Simulation summary

Compound; Space group; Functional; Remark; Formation enthalpy [eV per atom]
ordered Al0.5Ga0.5N; R-3m; GGA-PBEsol; -; -0.7
In3BP4; P-43m; DFT-LDA; -; -0.1
MoReS3Se; P3m1; DFT-LDA; doubtful: it includes the strain energy of another functional's geometry; -0.7
hafnium tantalum niobium nitride HfTaNb2N4; P3m1; r²SCAN; -; -1.4
NbTaCo4; F-43m; SevenNet-0 (machine-learned potential); -; -0.2
Pb3HfZr2O9; P3m1; r²SCAN; -; -2.8
TlAlAs2; P4/mmm; GGA-PBEsol; -; 0.0
TaHf2NbGe4; Pmmm; PW91; doubtful: it includes the strain energy of another functional's geometry; -0.2
Ni-Mn compound NiMn; R-3m; DFT-LDA; -; 0.1
N2PCl; P3m1; rev-vdW-DF2; -; 0.7
tantalum vanadium nitride TaV7N8; Fmm2; DFT-LDA; -; -1.8
hafnium iridium rhodium arsenide HfIr3Rh3As4; Amm2; MACE-MPA-0 (machine-learned potential); -; -0.4